Crystal; Symmetry; Case; Theory; Remark; Result
K3AgCrSeO8; P3m1; -; GGA-PBE; -; volume per atom 17 Å3/atom
AlGaSeS; -; isolated sheet; HSE; doubtful; CBM depth below vacuum 3.3 eV